Calculated properties

When MoCl5 adsorbed on a full inhibitor layer of CF3C2H4SH (bound by CF3C2H4SH + NH2* → C3H4SF3* + NH3; 3.4 per nm²) on amorphous Si3N4 with 4.3 NH2 and 4.3 NH per nm² (1.16 nm² cell) is calculated with r²SCAN+rVV10 (remark: one patch of a glass that a learned potential made; the slab has a lower form), the d(Mo_mol···F_inh), shortest is 3.01 Å, the precursor Mo height relative to the top of the undisturbed layer (highest heavy atom) is 0.5 Å and the Bader charge of the adsorbate is 0.01 e. When MoO2Cl2 adsorbed on a full inhibitor layer of hexafluoroacetylacetone (enol) (bound by Hhfac → C5HO2F6* + ½ H2; 2.6 per nm²) on clean (110) facet of Mo (1.54 nm² supercell) is calculated with r²SCAN+rVV10 (remark: it binds more strongly between the inhibitors), the d(Mo_mol···F_inh), shortest is 3.31 Å, the precursor Mo height relative to the top of the undisturbed layer (highest heavy atom) is 1.1 Å and the Bader charge of the adsorbate is 0.01 e.